The W_Al defect in wurtzite AlN (charge +1, spin 1, about C3v symmetry, nucleus: N with 4 Al at 1.91 to 1.99 Å and 1 W at 2.72 Å, 2.72 Å from the atom with the most spin) was studied in PBEsol on HSE06 geometries, where its isotropic hyperfine parameter A_iso of ¹⁴N equals -0.17 MHz, its axial part b of the ¹⁴N hyperfine interaction (A∥ = a_iso + 2b) equals -0.09 MHz, its quadrupolar coupling constant CQ for nitrogen-14 equals 0.99 MHz and its atomic spin population (Voronoi partitioning) equals 0.014 electrons.